{"compound": "ordered Hf0.75Zr0.25O2", "space_group": "No. 121", "system": "neutral Hf vacancy (site 2 of 2), 24-atom cell, μi = μi(pure element)", "method": "MACE-MPA-0 (machine-learned potential)", "formation energy [eV]": 16.06}
{"compound": "indium(III) telluride (In2Te3)", "space_group": "No. 71", "system": "neutral Te vacancy (site 1 of 4), In-rich limit, 30-atom supercell", "method": "DFT-PBE", "formation energy [eV]": 0.36}
{"compound": "ordered In0.8Al0.2As", "space_group": "No. 8", "system": "neutral In vacancy (site 2 of 4), 30-atom cell, μi = μi(pure element)", "method": "PW91", "remark": "doubtful: it includes the strain energy of another functional's geometry", "formation energy [eV]": 2.81}
{"compound": "Pt2Ni6GeSi3", "space_group": "Pm", "system": "neutral Ni vacancy (site 1 of 6), 24-atom cell, from the pure elements", "method": "MACE-MPA-0 (machine-learned potential)", "formation energy [eV]": 0.84}
{"compound": "Al2In3As3Sb2", "space_group": "No. 8", "system": "neutral In vacancy (next to 3 As and 1 Sb), 30-atom cell, μi = μi(pure element)", "method": "MACE-MPA-0 (machine-learned potential)", "formation energy [eV]": 1.82}
{"compound": "GaTlSSe", "space_group": "No. 156", "system": "neutral Se vacancy (next to 3 Tl), 32-atom cell, μi = μi(pure element)", "method": "r²SCAN+D3(BJ)", "remark": "doubtful: it includes the strain energy of another functional's geometry", "formation energy [eV]": 1.31}
{"compound": "gallium aluminum antimonide (GaAl2Sb3)", "space_group": "No. 156", "system": "neutral antisite Ga on the Sb sublattice (next to 1 Al and 3 Ga), 24-atom cell, μi = μi(pure element)", "method": "revPBE", "remark": "doubtful: it includes the strain energy of another functional's geometry", "formation energy [eV]": 1.23}
{"compound": "ditungsten boride (W2B)", "space_group": "No. 140", "system": "neutral W vacancy, -2% biaxial (001) strain, 24-atom supercell, B-rich conditions", "method": "PET-OMat-S (machine-learned potential)", "formation energy [eV]": 2.07}
{"compound": "ScAl3N4", "space_group": "Pm-3m", "system": "neutral Al-on-Sc antisite, 32-atom cell, from the pure elements", "method": "DFT (LDA)", "remark": "doubtful: it includes the strain energy of another functional's geometry", "formation energy [eV]": 0.19}
{"compound": "rutile-type rhodium dioxide", "system": "neutral H at an interstitial site, O-rich limit, 24-atom supercell", "method": "DFT-r2SCAN", "formation energy [eV]": -0.78}
{"compound": "ordered PtGe0.5Si0.5", "space_group": "No. 26", "system": "neutral Ge vacancy, 32-atom cell, μi = μi(pure element)", "method": "DFT-r2SCAN", "remark": "doubtful: it includes the strain energy of another functional's geometry", "formation energy [eV]": 0.22}
{"compound": "barium strontium niobium oxide (BaSrNb2O6)", "space_group": "No. 65", "system": "neutral H at an interstitial site, 30-atom cell, μi = μi(pure element)", "method": "MACE-MPA-0 (machine-learned potential)", "formation energy [eV]": 1.19}
{"compound": "indium gallium phosphide (In2GaP3)", "space_group": "No. 119", "system": "neutral antisite Ga on the In sublattice, biaxially strained by -1% in the (001) plane (ordered-cell indices), supercell of 30 atoms, chemical potentials of the pure elements", "method": "PET-OMat-S (machine-learned potential)", "formation energy [eV]": -0.43}
{"compound": "tetragonal silver indium selenide", "system": "neutral Cu at an interstitial site, 32-atom cell, μi = μi(pure element)", "method": "SevenNet-l3i5 (machine-learned potential)", "formation energy [eV]": 0.85}
{"compound": "Pt3CoGe2Si2", "space_group": "No. 6", "system": "neutral antisite Pt on the Co sublattice, 32-atom cell, μi = μi(pure element)", "method": "DFT-PBEsol", "formation energy [eV]": -0.09}
{"compound": "TaTeF2", "space_group": "No. 123", "system": "neutral F vacancy, 32-atom cell, μi = μi(pure element)", "method": "DFT-PBEsol", "formation energy [eV]": 4.51}